Calculated properties

DFT-PBEsol gives the (110) cubic GeRu4Ta3 surface (space group Im-3m) a surface energy of 1.67 J/m².